When a substitutional manganese impurity at the barium site ($\mathrm{Mn_{Ba}}$) in tetragonal perovskite barium titanate is calculated with DD-RSH-CAM (remark: the perfect host is probably unstable at 0 K; not converged with the cell's size; less sure for a partly filled d or f shell; a charge may not be stable; the carriers may be the host's own; this method missed its lab check), the ε(2+/+) − E$_{v}$ is 0.24 eV and the E$_{c}$ − ε(2+/+) is 4.07 eV.
We ran G0W0@r2SCAN + r2SCAN relaxation energies on a platinum interstitial defect ($\mathrm{Pt_{i}}$) in zinc-blende ZnS (space group #216) (remark: a lower state may be missing; spin-orbit coupling matters here, and is left out; less sure for a partly filled d or f shell; the host's gap may be too narrow; not converged with the cell's size; not checked against measurements) and found that its ε(2+/+) − E$_{v}$ is 0.53 eV and its ε(+/0) − E$_{v}$ is 1.08 eV.
When a substitutional aluminum impurity at the cadmium site ($\mathrm{Al_{Cd}}$) in cadmium telluride (CdTe) is calculated with HSE06 + a hydrogenic model with r2SCAN's band mass (remark: spin-orbit coupling matters here, and is left out; this method missed its lab check), the ε(+/0) − E$_{v}$ is 1.56 eV and the E$_{c}$ − ε(+/0) is 0.01 eV. Experimentally, CdTe (F-43m) has a defect level below the conduction band of 14 meV, or 0.014 eV (for Al, donor, Cd site).
When a substitutional arsenic impurity at the magnesium site ($\mathrm{As_{Mg}}$) in cubic ordered Mg$_{0.125}$Zn$_{0.875}$Se (space group #216) (ordered alloy) is calculated with r2SCAN with HSE06 band edges (remark: a charge may not be stable; the host's gap may be too narrow), the ε(2+/+) − E$_{v}$ is 0.29 eV and the E$_{c}$ − ε(2+/+) is 2.20 eV.
When a vacancy–germanium defect pair ($\mathrm{V_{O}}$–$\mathrm{Ge_{Si}}$) in α-quartz silica (space group #154) (N↑ − N↓ equivalent to 0 μB at q = 0 and 1 μB at q = -1) is calculated with DD-r2SCAN (remark: the same atoms are lower as another defect), the ε(0/-) − E$_{v}$ is 8.78 eV and the E$_{c}$ − ε(0/-) is 1.80 eV.
When a silver interstitial defect ($\mathrm{Ag_{i}}$) in quartz-type germanium dioxide is calculated with r2SCAN with HSE06 band edges + a hydrogenic model with r2SCAN's band mass (remark: a lower state may be missing; less sure for a partly filled d or f shell; the host's gap may be too narrow), the ε(+/0) − E$_{v}$ is 5.33 eV and the E$_{c}$ − ε(+/0) is 0.16 eV.
When C on Si's site next to C on Si's site in β-Si3N4 (space group P63/m) (net spin 0 μB at charge 0 and 1 μB at charge -1, in a metastable form at charge -1) is calculated with r2SCAN meta-GGA (remark: one charge is never the lowest (negative U); the pair isn't bound at some charges; this method missed its lab check), the ε(0/-) − E$_{v}$ is 3.13 eV and the E$_{c}$ − ε(0/-) is 1.86 eV.
When a titanium–carbon defect pair ($\mathrm{Ti_{In}}$–$\mathrm{C_{O}}$) in bixbyite indium oxide (space group #206) (energetically preferred configuration in each charge state) is calculated with DD-r2SCAN (remark: not checked against measurements), the ε(2+/+) − E$_{v}$ is 2.90 eV, the linear pressure coefficient of ε(+2/+1) − E$_{VBM}$ is -18 meV/GPa and the pressure coefficient of the depth of the (+2/+1) charge transition level below the conduction band edge is 54 meV/GPa.
We ran HSE06 hybrid DFT on an antimony–platinum defect pair ($\mathrm{Sb_{Si}}$–$\mathrm{Pt_{Si}}$) in silicon (Si) (energetically preferred configuration in each charge state) (remark: the spin is unsure) and found that its ε(0/-) − E$_{v}$ is 0.93 eV, its linear pressure coefficient of ε(0/-1) − E$_{VBM}$ is 0 meV/GPa and its pressure coefficient of the depth of the (0/-1) charge transition level below the conduction band edge is -18 meV/GPa.
We ran HSE06 hybrid DFT on Br on P's site in GaAl3P4 (space group P-43m) (an ordered alloy) (remark: may be too deep; a charge may not be stable; a less sure level) and found that its ε(2+/+) − E$_{v}$ is 1.80 eV, its E$_{c}$ − ε(2+/+) is 0.51 eV, its ε(+/0) − E$_{v}$ is 1.85 eV and its E$_{c}$ − ε(+/0) is 0.45 eV.
We ran DD-RSH-CAM on Br on As's site in cubic BAs (space group F-43m) and found that its ε(2+/+) − E$_{v}$ is 0.62 eV and its E$_{c}$ − ε(2+/+) is 1.18 eV.
We ran HSE06 hybrid DFT on a substitutional potassium impurity at the scandium site ($\mathrm{K_{Sc}}$) in cubic scandium oxide (lattice site of multiplicity 8 and Wyckoff letter a, bonded to 6 O, bond lengths averaging 2.12 Å) (remark: a charge may not be stable; the host's gap may be too narrow) and found that its ε(-/2-) − E$_{v}$ is 1.10 eV and its E$_{c}$ − ε(-/2-) is 4.61 eV.
When a substitutional copper impurity at the silicon site ($\mathrm{Cu_{Si}}$) in 3C-silicon carbide (space group #216) (N↑ − N↓ equivalent to 2 μB at q = +1 and 3 μB at q = 0) is calculated with DD-r2SCAN (remark: the spin is unsure), the ε(+/0) − E$_{v}$ is 0.28 eV and the E$_{c}$ − ε(+/0) is 2.33 eV.
We ran DD-r2SCAN on interstitial H next to interstitial O in monoclinic HfO2 (space group P21/c) (net spin 0 μB at charge +1 and 1 μB at charge 0, in a metastable form at charge 0) (remark: one charge is never the lowest (negative U)) and found that its ε(+/0) − E$_{v}$ is 2.89 eV and its E$_{c}$ − ε(+/0) is 3.69 eV.
We ran r2SCAN+rVV10 on Nb on Te's site in free-standing monolayer 2H-MoTe2 (remark: such values missed their lab check) and found that its ε(-/2-) − E$_{v}$ is 1.74 eV, its E$_{c}$ − ε(-/2-) is -0.57 eV and its (-1/-2) charge transition level relative to the vacuum level is -3.33 eV.
When a substitutional platinum impurity at the hafnium site ($\mathrm{Pt_{Hf}}$) in ordered Hf$_{0.5}$Zr$_{0.5}$O$_{2}$ (space group #2) (ordered alloy) is calculated with G0W0@r2SCAN + r2SCAN relaxation energies (remark: spin-orbit coupling matters here, and is left out; less sure for a partly filled d or f shell; the host's gap may be too narrow; not converged with the cell's size; not checked against measurements), the ε(+/0) − E$_{v}$ is 0.67 eV, the ε(0/2-) − E$_{v}$ is 2.97 eV and the ε(2-/4-) − E$_{v}$ is 4.78 eV.
We ran DD-r2SCAN on a vacancy–nitrogen defect pair ($\mathrm{V_{La}}$–$\mathrm{N_{O}}$) in rhombohedral perovskite lanthanum aluminate (energetically preferred configuration in each charge state) (remark: its two charges lie on unlike sites or axes; not checked against measurements) and found that its ε(+/3-) − E$_{v}$ is 2.38 eV.
We ran DD-RSH-CAM on a substitutional silver impurity at the boron site ($\mathrm{Ag_{B}}$) in zinc-blende boron phosphide (remark: less sure for a partly filled d or f shell) and found that its ε(+/0) − E$_{v}$ is 0.61 eV, its E$_{c}$ − ε(+/0) is 1.34 eV, its ε(0/-) − E$_{v}$ is 1.12 eV and its E$_{c}$ − ε(0/-) is 0.83 eV.
We ran HSE06 hybrid DFT on Ga on Al's site next to Hf on Al's site in wurtzite AlN (space group P63mc) (in its lowest form at each charge) (remark: its two charges lie on unlike sites or axes; not checked against measurements) and found that its ε(0/-) − E$_{v}$ is 5.02 eV, its linear pressure coefficient of ε(0/-1) − E$_{VBM}$ is 30 meV/GPa and its pressure coefficient of the depth of the (0/-1) charge transition level below the conduction band edge is 14 meV/GPa.
When a nearest-neighbor Cl_S–Cl_S pair on opposite sides of a free-standing 2H-WS$_{2}$ monolayer is calculated with dielectric-dependent range-separated hybrid r2SCAN (remark: such values missed their lab check), the ε(2+/+) − E$_{v}$ is 0.72 eV, the E$_{c}$ − ε(2+/+) is 2.21 eV, the (+2/+1) charge transition level relative to the vacuum level is -5.71 eV, the ε(+/0) − E$_{v}$ is 1.53 eV, the E$_{c}$ − ε(+/0) is 1.40 eV and the (+1/0) charge transition level relative to the vacuum level is -4.90 eV.
When a substitutional manganese impurity at the titanium site ($\mathrm{Mn_{Ti}}$) in tetragonal strontium titanate (N↑ − N↓ equivalent to 4 μB at q = -1 and 5 μB at q = -2) is calculated with HSE06 hybrid DFT (remark: depends on the cell's size; may include a distortion of the host itself), the ε(-/2-) − E$_{v}$ is 2.72 eV and the E$_{c}$ − ε(-/2-) is 0.63 eV.
We ran HSE06 hybrid DFT on an yttrium-site vacancy ($\mathrm{V_{Y}}$) in cubic yttrium oxide (at the Y site with 6 O neighbors (average distance 2.28 Å), spin moment 0 μB in the -1 charge state and 1 μB in the -2 charge state, with the -1 charge state in a metastable structure) (remark: one charge is never the lowest (negative U); a lower electronic state was found; one charge would lose its carrier to a band; the host itself traps this carrier about as well) and found that its ε(-/2-) − E$_{v}$ is -0.08 eV and its E$_{c}$ − ε(-/2-) is 5.74 eV.
We ran DD-RSH-CAM on a substitutional rhodium impurity at the gallium site ($\mathrm{Rh_{Ga}}$) in tetragonal ordered Ga$_{0.5}$Al$_{0.5}$Sb (space group #115) (ordered alloy) (remark: spin-orbit coupling matters here, and is left out; less sure for a partly filled d or f shell; a lower state may be missing; a charge may not be stable) and found that its ε(+/0) − E$_{v}$ is 0.23 eV, its E$_{c}$ − ε(+/0) is 0.93 eV, its ε(0/-) − E$_{v}$ is 0.45 eV and its E$_{c}$ − ε(0/-) is 0.71 eV.
We ran HSE06 hybrid DFT on a zinc interstitial defect ($\mathrm{Zn_{i}}$) in tetragonal zirconium silicate (ZrSiO$_{4}$) (space group #141) (remark: a lower state may be missing; the host's gap may be too narrow; this method missed its lab check) and found that its ε(2+/+) − E$_{v}$ is 5.08 eV, its E$_{c}$ − ε(2+/+) is 1.38 eV, its ε(+/0) − E$_{v}$ is 5.37 eV and its E$_{c}$ − ε(+/0) is 1.09 eV.